Simulation summary

DD-RSH-CAM gives Ta on Si's site in β-Si3N4 in P63/m a closest tantalum–nitrogen distance, charge state -3 of 1.79 Å and a magnitude of the Ta displacement from its lattice site for defect charge -3 of 0.80 Å.